DFT results

MgZrCo in Cmcm, #63, at 9 GPa by r²SCAN → volume 17 Å^3/atom
TiAu5 in P-62m by r²SCAN → D_calc 16.67 g/cm3, avg. NN distance r_NN 2.815 Å, lattice parameter a 4.952 Å, cell length c 4.844 Å, average distance from the Ti site to its 12 nearest neighbors 2.881 Å
Ge7S5Se2 in R-3m, #166 by GGA-PBEsol → volume 20 Å^3/atom
InAl2P2Sb in P3m1, #156 by GGA-PBEsol → lowest zone-centre optic mode frequency (negative when imaginary) 38.75 cm-1
BaHgIn3 in I-4m2, #119 by HSE → enthalpy of formation -0.5 eV/atom
Zr3TiO8 in P-43m, #215, +1.6% biaxial strain in the (001) plane by rigid-ion Morse (force field) → E(ε) − E(0) 9.647 meV per atom, average in-plane normal stress (+ tensile, − compressive) 8.426 GPa
Al2ZrN2 in R-3m, #166 by rVV10 → c33 277.1 GPa, c44 71.55 GPa, Poisson's ratio (Hill) 0.231
Mn2As in P4/nmm, #129 by PBEsol+DMFT → largest long-lived d-shell local moment in the paramagnetic state 3.651 μ_B, highest instantaneous on-site magnetic moment of the d electrons 3.780 μ_B